With r2SCAN meta-GGA, we obtain for the O4TiV (100) surface (Pmma) (5.7 Å thick) a density of states within about 0.2 eV of the Fermi level of 0.188 states/eV per atom and a spin polarisation near the Fermi level of 96.90 %.

Calculations on the (110) surface of RuPtNi2Al4 (P4mm) (8.5 Å film) with HSE06 hybrid DFT yield a work function of 4.9 eV.